{"compound": "ScTi₃Fe₈", "space_group": "R3m", "system": "Mo on the Fe site (site 1 of 4), 1/24 substitution", "method": "PBEsol", "remark": "doubtful", "ΔE_sub [eV]": 0.9}
{"compound": "Rb₂RhF₆", "space_group": "P3̄m1", "system": "K on the Rb site, 1/6 substitution", "method": "r2SCAN+D3(BJ)", "total spin moment ms of the cell [μB]": 3, "maximum spin magnetic moment on a single atom [μB]": 0.649}
{"compound": "orthorhombic Cu₂ZnSiSe₄", "system": "Sb on the Cu site, 1/8 substitution", "method": "AM05", "remark": "doubtful: it includes the strain energy of another functional's geometry", "ΔE_sub [eV]": 2.3}
{"compound": "Cr₈Ru₅", "system": "(10-11) film, about 8 Å thick, with tantalum in place of the outermost chromium", "method": "LDA", "work function [eV]": 4.5}
{"compound": "HfTiAl4", "space_group": "F-43m", "system": "Pb substituting for Al, 1 in 32", "method": "r2SCAN+SOC", "remark": "doubtful", "ΔE_sub [eV]": 2.6}
{"compound": "monoclinic wolframite ScNbO₄", "system": "Gd on the Sc site, 1/4 substitution", "method": "r2SCAN", "ΔE_sub [eV]": 0.3}
{"compound": "SrPb2O2Cl2", "space_group": "C2/m", "system": "sheet, 1 layer", "method": "rVV10", "formation energy [eV/atom]": -1.8}
{"compound": "Lu₂Sc₂Cu₄O₄SeS₃", "space_group": "I4mm", "method": "PBEsol", "electron band mass [m₀]": 0.31}